DFT results

MoNi2O6 (P1) was studied in r2SCAN+U, where its density equals 4.62 g/cm3 and its formation energy with respect to competing phases equals 45 meV/atom.

monoclinic MoMnSr2O6 was studied in r2SCAN+U, where its density equals 5.46 g/cm3 and its formation energy with respect to competing phases equals -14 meV/atom. In the lab, MoMnSr2O6 ((NH4)3FeF6 type, Fm-3m) shows a density of 5.516 g/cm³ (X-ray density).

Sn3O5Te (P-1) was studied in r2SCAN+rVV10, where its density equals 6.48 g/cm3, its formation energy with respect to competing phases equals 34 meV/atom, its cohesive energy Ec equals 4.64 eV/atom and its electronic density of states at the Fermi level N(EF) equals 0.04 per eV per atom.

Within r2SCAN+rVV10, MgAs2O6 (P-31m) is found to have a density of 5.06 g/cm3, a formation energy with respect to competing phases of -70 meV/atom and a cohesive energy Ec of 4.62 eV/atom.

Within r2SCAN+U+rVV10, BiTiO3 (Cc) is found to have a density of 7.49 g/cm3, a formation energy with respect to competing phases of 65 meV/atom and an electronic density of states at the Fermi level N(EF) of 0.03 per eV per atom.

HfInAuO5 (P21) was studied in r2SCAN, where its density equals 9.40 g/cm3, its formation energy with respect to competing phases equals 28 meV/atom and its cohesive energy Ec equals 5.33 eV/atom.

Within r2SCAN, ZrScMgYO6 (R3) is found to have a density of 4.70 g/cm3 and a cohesive energy Ec of 6.85 eV/atom.

ScCuSrF6 (P321) was studied in r2SCAN, where its density equals 4.05 g/cm3, its formation energy with respect to competing phases equals 134 meV/atom and its cohesive energy Ec equals 5.16 eV/atom.

Al2Ru3Cr (P-3m1) was studied in r2SCAN, where its density equals 8.56 g/cm3, its formation energy with respect to competing phases equals 34 meV/atom, its cohesive energy Ec equals 5.39 eV/atom and its electronic density of states at the Fermi level N(EF) equals 1.12 per eV per atom.

Cr5Mg2C3 (R-3m) (non-spin-polarized) was studied in r2SCAN, where its density equals 5.06 g/cm3, its cohesive energy Ec equals 4.18 eV/atom and its electronic density of states at the Fermi level N(EF) equals 0.922 per eV per atom.

SnAlO2 (P21/c) was studied in r2SCAN+rVV10, where its density equals 5.36 g/cm3, its formation energy with respect to competing phases equals 195 meV/atom, its cohesive energy Ec equals 5.50 eV/atom and its electronic density of states at the Fermi level N(EF) equals 0.09 per eV per atom.

AgPd2Ni (P4/mmm) was studied in r2SCAN, where its density equals 10.86 g/cm3, its formation energy with respect to competing phases equals 28 meV/atom, its cohesive energy Ec equals 3.95 eV/atom and its electronic density of states at the Fermi level N(EF) equals 0.61 per eV per atom.

Within r2SCAN+U, FeLiSi2O6 (C2) is found to have a density of 2.65 g/cm3 and a formation energy with respect to competing phases of 38 meV/atom.

MgV2O5 (Cmcm) was studied in r2SCAN, where its density equals 3.40 g/cm3, its formation energy with respect to competing phases equals 32 meV/atom and its cohesive energy Ec equals 5.89 eV/atom.

MnFeN2 (P-4m2) was studied in PBEsol, where its density equals 6.24 g/cm3, its formation energy with respect to competing phases equals 3 meV/atom and its electronic density of states at the Fermi level N(EF) equals 0.78 per eV per atom.

WSi (P213) was studied in r2SCAN, where its density equals 12.26 g/cm3, its cohesive energy Ec equals 6.48 eV/atom and its electronic density of states at the Fermi level N(EF) equals 0.523 per eV per atom.

MnFe5B3 (Cmcm) was studied in r2SCAN, where its density equals 7.18 g/cm3, its formation energy with respect to competing phases equals 20 meV/atom, its cohesive energy Ec equals 5.26 eV/atom and its electronic density of states at the Fermi level N(EF) equals 0.39 per eV per atom.

Within r2SCAN+rVV10, Ga3RhP2 (Cmc21) (non-spin-polarized) is found to have a density of 5.74 g/cm3, a cohesive energy Ec of 4.21 eV/atom and an electronic density of states at the Fermi level N(EF) of 0.115 per eV per atom.

Pd3Nd2Sb4 (P4/nmm) was studied in r2SCAN+rVV10, where its density equals 8.69 g/cm3.

Ru3Ba2O8 (C2/m) was studied in r2SCAN, where its density equals 6.03 g/cm3, its formation energy with respect to competing phases equals 67 meV/atom and its cohesive energy Ec equals 5.30 eV/atom.

Within r2SCAN, Ca2SrO3 (P-3m1) is found to have a density of 4.02 g/cm3, a formation energy with respect to competing phases of 25 meV/atom and a cohesive energy Ec of 5.53 eV/atom.

Within r2SCAN, ScMnMg3N4 (Cm) is found to have a density of 3.40 g/cm3, a formation energy with respect to competing phases of 121 meV/atom and a cohesive energy Ec of 4.54 eV/atom.

Within r2SCAN, V3TiC4 (R-3m) is found to have a density of 5.62 g/cm3, a formation energy with respect to competing phases of 51 meV/atom, a cohesive energy Ec of 6.79 eV/atom and an electronic density of states at the Fermi level N(EF) of 0.50 per eV per atom.

Nb3YC3 (Cm) was studied in r2SCAN, where its density equals 6.87 g/cm3, its cohesive energy Ec equals 7.22 eV/atom and its electronic density of states at the Fermi level N(EF) equals 0.29 per eV per atom.

Within r2SCAN, NbZrBaSe5 (P1) is found to have a density of 5.12 g/cm3, a cohesive energy Ec of 4.90 eV/atom and an electronic density of states at the Fermi level N(EF) of 0.093 per eV per atom.

Within r2SCAN, NbAl2O5 (P2) is found to have a density of 4.35 g/cm3, a formation energy with respect to competing phases of 43 meV/atom and a cohesive energy Ec of 6.55 eV/atom.

ScOBr (R-3m) was studied in r2SCAN+D4, where its density equals 4.36 g/cm3.

YC3N5 (P-1) was studied in r2SCAN+rVV10, where its density equals 3.61 g/cm3, its formation energy with respect to competing phases equals 54 meV/atom and its cohesive energy Ec equals 6.27 eV/atom.

Within r2SCAN, Al5Au3Mg (C2/c) is found to have a density of 7.46 g/cm3, a formation energy with respect to competing phases of 20 meV/atom, a cohesive energy Ec of 3.79 eV/atom and an electronic density of states at the Fermi level N(EF) of 0.31 per eV per atom.

Within r2SCAN+U, NiPdO3 (R-3) is found to have a density of 6.86 g/cm3 and a formation energy with respect to competing phases of -25 meV/atom.

Within r2SCAN, CaPd3Ti4O12 (Im-3) is found to have a density of 5.86 g/cm3, a formation energy with respect to competing phases of 80 meV/atom and a cohesive energy Ec of 5.82 eV/atom.

Within r2SCAN, MnZnCuCaSe4 (P4/nmm) is found to have a density of 5.06 g/cm3, a formation energy with respect to competing phases of 200 meV/atom, a cohesive energy Ec of 3.48 eV/atom and an electronic density of states at the Fermi level N(EF) of 0.19 per eV per atom.